DFT results

crystal	case	theory	remark	result
Ga vacancy near the pseudomorphic Al0.5Ga0.5N/GaN(0001) interface	GaN side of interface 1, 1.0 Å in, Ga-face GaN(0001) in contact with Al0.5Ga0.5N, bonded to 4 N, EF at VBM of GaN, against α-Ga	r2SCAN	one site in one model; not checked against measurements	ΔHf (q = 0) 7.40 eV; ΔHf (q = -1) 8.31 eV; ΔHf (q = -2) 9.63 eV; ΔHf (q = -3) 11.37 eV
Ni(CO)2 on Si-terminated NiSi2(111) with 15.6 Ni atoms per nm² preadsorbed	1.15 nm² of surface per periodic cell	r2SCAN+rVV10//rev-vdW-DF2	the same calculation in rev-vdW-DF2 missed its lab check on clean surfaces	formation energy w.r.t. Ni(s) + CH4(g) + H2O(g) + H2(g) 2.78 eV; ΔE_ads relative to the clean surface (positive = weaker adsorption) -0.74 eV
C-site vacancy close to the SiO2/4H-SiC interface, model 3 with SiO2 on both polar faces	1.2 Å into the 4H-SiC from interface 1, the Si face, (0001), of 4H-SiC against SiO2, at a site bonded to 4 Si, Fermi level at the VBM of 4H-SiC, against graphite	HSE06	one site in one model; not checked against measurements	ΔHf (q = 0) 4.22 eV; ΔHf (q = -1) 7.00 eV
Rh(cyclo[CH2CH2CHCHCH2CHCHCH])(EtCp) adsorbed on Rh(100)	-	rev-vdW-DF2	this method missed its lab check; a bond is so stretched that an adsorbate may be little more than its pieces	E_f [reference phases: Rh(s), CH4(g), H2(g)] 11.57 eV
extra O atom at an interstitial site near the amorphous HfO2/amorphous InGa3Zn2O8 interface	2.5 Å into the amorphous HfO2 from interface 1, bonded to 2 Hf + 1 O at charge +2, bonded to 3 Hf + 1 Zn at charge -2, Fermi level at the VBM of amorphous InGa3Zn2O8, against O2 molecules	r2SCAN	one site in one model; its depth differs with its charge; not checked against measurements	ΔHf (q = +2) 0.05 eV
H adatom on O-precovered, Si-terminated Mo3Si(110) (5.9 O/nm²)	1.35 nm² of surface per periodic cell	RPBE//rev-vdW-DF2	the same calculation in rev-vdW-DF2 missed its lab check on clean surfaces	formation energy with H2(g) as the reference state 0.04 eV; ΔE_ads relative to the clean surface (positive = weaker adsorption) -0.03 eV
O interstitial at the SiO2/Si0.75Ge0.25(001) interface (Si0.75Ge0.25 strained to Si)	0.1 Å into the Si0.75Ge0.25 from interface 1, bonded to 2 Si at charge 0, bonded to 2 Si at charge -2, Fermi level at the VBM of Si0.75Ge0.25, against O2 molecules	r2SCAN	one site in one model; not checked against measurements	ΔHf (q = 0) -4.08 eV
CH2C(C)CH2 adsorbed on the (10-11) facet of Ni2Al3 with Al as the terminating layer	-	optB88-vdW//rev-vdW-DF2	the same calculation in rev-vdW-DF2 missed its lab check	formation energy relative to CH4(g) and H2(g) 3.28 eV